TiSi2 in Cmcm, 0.2 at.% excess Si by r²SCAN + transition-state theory with r²SCAN vibrations (remark: this method missed its lab check on diffusion in compounds; leaves out a mechanism that could be faster; a lower path may exist) -> Arrhenius activation energy of the c-axis mass-transport diffusion coefficient of Si (not the tracer coefficient) at 300 °C 1.63 eV, base-10 logarithm of the net-transport diffusion coefficient of silicon along [001], as distinct from its tracer value, in cm²/s at 100 °C -23.3, base-10 logarithm of the net-transport diffusion coefficient of silicon along [001], as distinct from its tracer value, in cm²/s at 300 °C -15.6, base-10 logarithm of the net-transport diffusion coefficient of silicon along [001], as distinct from its tracer value, in cm²/s at 400 °C -13.5, D$_0$,c(Si), net-transport diffusivity, not tracer 0.05 cm²/s, activation volume for net-transport (non-tracer) diffusion of Si along the c axis 1.18 atomic volumes
TiSi in Pnma, #62, stoichiometric crystal by PBEsol + transition-state theory with r²SCAN vibrations (remark: the same calculation in r2SCAN missed its lab check on diffusion in compounds; leaves out a mechanism that could be faster; a lower path may exist) -> activation energy for net-transport (not tracer) diffusion of Si along the b axis at 300 °C 3.06 eV, log10 D_Si (cm²/s) at 100 °C, ∥ b, net transport, not tracer -42.7, log10 D_Si (cm²/s) at 300 °C, ∥ b, net transport, not tracer -28.3, log10 D_Si (cm²/s) at 400 °C, ∥ b, net transport, not tracer -24.3
RhSi in Pnma, #62, 0.2 at.% excess Si by r²SCAN + transition-state theory with r²SCAN vibrations (remark: this method missed its lab check on diffusion in compounds; a lower path may exist) -> activation energy for net-transport (not tracer) diffusion of Si along the b axis at 300 °C 1.93 eV, log10 D_Si (cm²/s) at 100 °C, ∥ b, net transport, not tracer -28.8, log10 D_Si (cm²/s) at 300 °C, ∥ b, net transport, not tracer -19.7, log10 D_Si (cm²/s) at 400 °C, ∥ b, net transport, not tracer -17.2, Arrhenius prefactor for net Si transport diffusivity (not tracer diffusivity) along b 0.002 cm²/s, activation volume for net-transport (non-tracer) diffusion of Si along the b axis 0.10 atomic volumes